DFT results

1. rhombohedral Ga₂ZnS₄ (No. 166), two-dimensional (2D) nanosheet, 1L: DFT (LDA) ionization potential 5.28 eV
2. monoclinic AlGaLi₂O₄ (No. 12), (010) face, 5.7 Å slab: HSE06@PBE ionization potential 7.45 eV